Pd(111) + 1.0 Br nm⁻² (terrace), etch step *Pd + *Br → PdBr(g) (the Pd is an adatom, and takes Br from the terrace), 1.05 nm² cell by r2SCAN+rVV10 (remark: r2SCAN+rVV10's magnetism here may be an artefact) -> Pd-Br distance at the transition state (a bond that the reaction forms) 3.39 Å, Pd-Br distance at the transition state (a bond that the reaction breaks, shortest of 3) 2.55 Å, Pd-Br distance at the transition state (a bond that the reaction breaks, longest of 3) 2.61 Å, lower bound on the transition state's imaginary frequency 41 cm-1
hydroxylated α-cristobalite SiO2(101) with 4.9 single silanols per nm², reaction O-H* + VCl4 → O-VCl3* + HCl (first ligand exchange), 1.63 nm² cell by HSE06-D3(BJ)//r2SCAN+rVV10 with a ωB97M-V cluster correction (remark: not checked against measurements) -> adsorption energy before reaction (negative if bound) -0.75 eV, reaction energy (from the separated reactants to the separated products) -0.22 eV, reaction energy (from the separated reactants to the adsorbed products, before desorption) -0.48 eV, desorption energy of the gaseous product 0.26 eV
chlorinated α-Al2O3(0001), with 5.1 terminal Cl and 5.1 bridging OH per nm², O atom (in C9H21O3Ti; bonded to C and Ti, and to Al of the surface; one of 2 alike) of the adsorbed product of the step O-H* + Ti(OiPr)4 → O-Ti(OiPr)3* + iPrOH, coverage 0.73 per nm² by r2SCAN on r2SCAN+rVV10 geometries (remark: the product may have lower forms) -> Bader charge of O (ground state) -1.26 e, Bader charge of O (with the core hole, counting its charge) -0.77 e, adsorbate's gain of Bader electrons with the core hole (which overstates the charge transfer) 0.22, range of the initial-state O 1s shifts over the like atoms (highest less lowest) 0.14 eV
indium gallium oxide (amorphous, 1 In per 5 Ga), Ga atom (bonded to 4 O; 3.61 Å from the defect) at an O vacancy holding two H (charge 0; as two H on metals; the missing O was bonded to 1 In and 2 Ga; nearest metals Ga at 2.0 Å, In at 2.0 Å, Ga at 2.4 Å, Ga at 3.0 Å and Ga at 3.2 Å) by r2SCAN (remark: such values missed their lab check; a learned potential made the glass; the sign means little, as η is near 1) -> quadrupole coupling C_Q of ⁷¹Ga 16.6 MHz, field-gradient asymmetry η 0.94
indium zinc oxide (amorphous, 1 In per 5 Zn), O atom (of a hydroxyl; neighbours Zn at 1.98 Å (which has 4 O), Zn at 2.00 Å (4 O), Zn at 2.13 Å (4 O); H at 0.968 Å; 0.97 Å from the defect) at interstitial H (charge +1; as a hydroxyl; nearest metals Zn at 2.5 Å, Zn at 2.5 Å, Zn at 2.6 Å, Zn at 2.7 Å and Zn at 2.8 Å), 1 eV broadening, energy scale calibrated to ZnO's measured peak by r2SCAN with half a core hole (remark: not checked against measurements; a learned potential made the glass; includes a lasting rearrangement of the glass) -> peak cross-section of the O K-edge absorption (1st of 3 peaks) 1.18 Mb, peak cross-section of the O K-edge absorption (2nd of 3 peaks) 1.27 Mb, peak cross-section of the O K-edge absorption (3rd of 3 peaks) 0.65 Mb
MoC (P-6m2), Y migration by the vacancy mechanism, on Mo's site, paired with a vacancy of Mo by r2SCAN (remark: not checked against measurements; activation energies built on it missed their lab check) -> migration barrier (within the (001) plane) 3.44 eV, upper bound on the migration barrier (in all three dimensions) 3.66 eV, top of the highest hop in which the guest moves (above the lowest guest-vacancy pair) 1.10 eV
indium gallium oxide (amorphous, 2 In per 1 Ga), O atom (bonded to 3 In at 2.08 to 2.10 Å), defect-free, quenched sample 5 by LAK on r2SCAN geometries (remark: such values missed their lab check; a learned potential made the glass) -> quadrupole coupling C_Q of ¹⁷O 4.06 MHz
gas-phase ion-pair formation e⁻ + Hf(CF3)(NMe2)3 → Hf(CF3)(NMe2)2⁺ (rearranged) + NMe2⁻ + e⁻ by ωB97M-V//ωB97X-D3(BJ) (remark: not checked against measurements) -> thermochemical threshold energy at 0 K 8.02 eV
indium gallium oxide (amorphous, 1 In per 2 Ga), O atom (neighbours Ga at 1.86 Å (which has 4 O), Ga at 1.86 Å (4 O), In at 2.19 Å (5 O); 3.72 Å from the defect) at an O vacancy (charge 0; the missing O was bonded to 1 In and 2 Ga; nearest metals Ga at 1.6 Å, In at 1.7 Å, Ga at 1.9 Å, Ga at 3.0 Å and Ga at 3.4 Å) by LAK on r2SCAN geometries (remark: such values missed their lab check; a learned potential made the glass) -> quadrupole coupling C_Q of ¹⁷O 4.65 MHz, field-gradient asymmetry η 0.60
gaseous SnCl3(OMe), name: trichloro(methoxo)tin by binary-encounter-Bethe (BEB) theory on G0W0 levels//ωB97X-D3(BJ) (remark: not checked against measurements) -> electron-impact ionization rate coefficient (Maxwellian electrons, kT = 2 eV) 2.5e-16 m³/s, electron-impact ionization rate coefficient (Maxwellian electrons, kT = 3 eV) 2.7e-15 m³/s, electron-impact ionization rate coefficient (Maxwellian electrons, kT = 5 eV) 2.1e-14 m³/s, electron-impact ionization rate coefficient (Maxwellian electrons, kT = 10 eV) 1.2e-13 m³/s
amorphous InGaZnO4 cooled from the melt at 270 K/ps, random O atom, defect-free by r2SCAN with a full core hole (remark: such values missed their lab check; a learned potential made the glass) -> onset of the O K-edge absorption (where the cross-section reaches 0.25 Mb, with 1 eV broadening, calibrated to ZnO's measured peak, mean over the 8 sites where it's bonded to 2 In and 1 Ga) 531.78 eV, onset of the O K-edge absorption (where the cross-section reaches 0.25 Mb, with 1 eV broadening, calibrated to ZnO's measured peak, mean over the 3 sites where it's bonded to 2 In, 1 Ga and 1 Zn) 532.20 eV, onset of the O K-edge absorption (where the cross-section reaches 0.25 Mb, with 1 eV broadening, calibrated to ZnO's measured peak, mean over the 3 sites where it's bonded to 2 In and 2 Zn) 531.92 eV, onset of the O K-edge absorption (where the cross-section reaches 0.25 Mb, with 1 eV broadening, calibrated to ZnO's measured peak, mean over the 5 sites where it's bonded to 3 In and 1 Zn) 531.80 eV, onset of the O K-edge absorption (where the cross-section reaches 0.25 Mb, with 1 eV broadening, calibrated to ZnO's measured peak, mean over the 5 sites where it's bonded to 1 In and 2 Ga) 532.43 eV, onset of the O K-edge absorption (where the cross-section reaches 0.25 Mb, with 1 eV broadening, calibrated to ZnO's measured peak, mean over the 6 sites where it's bonded to 1 In, 1 Ga and 1 Zn) 531.96 eV
clean GaAs(110), surface Ga atom (bonded to 3 As, and to N of the adsorbate; 0.2 Å below the adsorbate-free surface's top heavy atom) beside intact adsorbed SiMe2(NMe2)2, coverage 0.74 per nm² by HSE06 ΔSCF on r2SCAN+rVV10 geometries (remark: its lab check passed, but had no case like this; its calibration, in a metal, may not carry over) -> core-level Ga 2p3/2 binding energy (from the vacuum level of the adsorbate-free surface, calibrated to one measured line) 1121.96 eV